1. β-Ga2O3 (C2/m), Mg on Ga's site, charge +1, spin 1, on the Ga site with 6 O at a mean 2.00 Å, about C1 symmetry, nucleus: Ga with 4 O at 1.81 to 1.92 Å, 1.92 Å from the atom with the most spin: DFT-HSE06 ⁶⁹Ga quadrupolar coupling constant CQ 37.3 MHz, asymmetry parameter of the electric-field-gradient (EFG) tensor 0.09, Voronoi atomic spin population ρ -0.006 electrons, integrated s spin density inside the atomic PAW sphere -0.005 electrons, p-projected spin magnetization within the atom's PAW sphere -0.010 electrons, integrated d spin density inside the atomic PAW sphere 0.005 electrons
2. amorphous ZrO2, reaction Zr-O + H2 → Zr-H + H-O of one molecule with one Zr-O bond, at one 2.02 Å bond picked as typical, with the attacked Zr bonded to 7 O, and the leaving O to 3 Zr at angles of 107° and 145° to the bond, at the transition state: r2SCAN+rVV10 (remark: a learned potential made the glass; other bonds change too; the attacked bond doesn't fully break) imaginary frequency ωi of the unstable mode in an otherwise rigid glass 139 cm-1, distance of the departing oxygen atom from the attacked zirconium atom 2.08 Å, d(Zr–H) between the attacked atom and the attacking atom from the molecule 2.51 Å, attacking hydrogen–transferred hydrogen separation 1.75 Å, distance between the leaving-group oxygen and the transferring hydrogen 0.98 Å
3. gaseous SeBr2⁻, doublet, anion of: selenium dibromide: ωB97X-D3(BJ) stockholder (Hirshfeld) charge on Se -0.16 e, Hirshfeld charge per Br atom -0.42 e, Hirshfeld ρs(Se) 0.70, Hirshfeld ρs per Br atom 0.15
4. adsorbed N(CH3)2 on the Al/Rh-terminated (110) surface of RhAl, periodic surface cell of 1.01 square nanometres: optB88-vdW//rev-vdW-DF2 (remark: not checked against measurements; the surface itself rearranges; a forced packing, past saturation) coverage-dependent average formation energy per adsorbate, θ = 6.9 nm⁻², relative to CH4, NH3 and H2 in the gas phase 2.46 eV
5. amorphous In-Zn oxide (In:Zn = 5:1), In atom (bonded to 5 O at 2.06 to 2.29 Å), defect-free, quenched sample 1: DFT-r2SCAN (remark: such values missed their lab check, which had only other elements; a learned potential made the glass) ¹¹⁵In quadrupolar coupling constant C_Q -279 MHz, EFG tensor asymmetry 0.18
6. a-SiO2 (4.1 OH/nm²), reaction O-H* + MoOF4 → O-MoOF3* + HF at a full inhibitor layer of (dimethylamino)trimethylsilane (bound by SiMe3(NMe2) + H* → SiC3H9* + C2H7N; 2.8 per nm²), 1.45 nm² periodic slab model: r2SCAN+rVV10 (remark: not checked against measurements; one patch of a glass that a learned potential made; the slab has a lower form) energy of the adsorbed products relative to the separated reactants 0.21 eV, overall reaction energy, separated reactants to separated products 0.20 eV
7. wurtzite GaN with Be on 12.5% of the cation sites and compensating vacancies on 4.17% of the N sites, fully relaxed Ga42Be6N46 supercell, one special quasi-random structure: HSE06 on r2SCAN+rVV10 geometries (remark: this method missed its lab check) calculated electronic band gap (counting any defect levels) 2.32 eV
8. (Ca, Ti) co-doped layered hexagonal GaN with 25% Ca and 25% Ti on the cation sites, layers held flat, fully relaxed Ga24Ca12Ti12N48 supercell, one special quasi-random structure: DFT-r2SCAN (remark: the same calculation in HSE06 missed its lab check) calculated electronic band gap (counting any defect levels) 1.13 eV